Ni$_3$Th [R$\bar{3}$m]
functional: r2SCAN+rVV10
ΔH$_f$: -0.38 eV per atom